Simulation summary

LaTaN2O (Pmc21), neutral N vacancy (4-fold site), 40-atom cell, from the pure elements by HSE06 hybrid DFT (remark: doubtful: it includes the strain energy of another functional's geometry) → E_form 3.16 eV
Ti4CoPd (P4/mmm), (110) surface, 8.5 Å film by DFT (PBEsol) → net magnetic moment μ 0.00 μ_B/atom